Calculated properties

Compound & System & Method & Remark & Result \\
\hline
H-terminated (111) face of diamond, one H on every top C atom & ordered monolayer of the alkene C8H8 (C-H* + R-CH=CH2 → C-CH2CH2R*, R = phenyl), areal density 3.65 nm⁻², 1-molecule supercell & rev-vdW-DF2 & not checked against measurements & energy of reaction per attached molecule starting from the unfunctionalised substrate and the gas (negative if downhill) -0.52 eV; reaction energy per unit area relative to the uncoated surface and gas-phase molecules (negative = favorable) -1.9 eV/nm² \\
pristine (111) facet of Ni & ordered monolayer of the amine C6H7N (R-NH2 → RNH2*, R = phenyl), areal density 3.85 nm⁻², 2-molecule supercell & r2SCAN+rVV10 on rev-vdW-DF2 geometries & not checked against measurements & energy of reaction per attached molecule starting from the unfunctionalised substrate and the gas (negative if downhill) -1.23 eV; substrate workfunction (WF) before SAM deposition 5.01 eV \\